Computed values

When Cu at the Pt position in Au2PtSc4Zn (R-3m) (1/4 substitution) is calculated with DFT-LDA (remark: doubtful: it includes the strain energy of another functional's geometry), the substitutional energy is 2.1 eV. When S at the Te position in HNa3Te (P63/mmc) (1/6 substitution) is calculated with HSE06 hybrid DFT (remark: doubtful: it includes the strain energy of another functional's geometry), the substitutional energy is 0.3 eV. We ran HSE06 hybrid DFT on Pt at the Rh position (next to 1 Au and 6 La) in AuCoLa6Rh2 (R3) (1/8 substitution) and found that its substitutional energy is -0.6 eV. When Ge at the B position in BCa3O3P (P63/mmc) (1/6 substitution) is calculated with r²SCAN+rVV10, the substitutional energy is 4.5 eV. We ran WC on I at the Se position (3-fold site) in Chevrel-phase Mo3Se4 (1/16 substitution) (remark: doubtful: it includes the strain energy of another functional's geometry) and found that its substitutional energy is -0.4 eV. When B at the Zn position in SeZn (1/16 substitution) is calculated with PBEsol+D3 (remark: doubtful: it includes the strain energy of another functional's geometry), the substitutional energy is 3.1 eV. We ran r²SCAN+rVV10+SOC on Cl substituting for Te (next to 6 Te) in PbTe3 (P4/nmm) (1 in 24) (remark: doubtful: it includes the strain energy of another functional's geometry) and found that its substitutional energy is -0.9 eV. We ran r²SCAN+D3(BJ) on Si at the Sn position in Se5Sn (C2/m) (1/6 substitution) and found that its substitutional energy is 0.2 eV.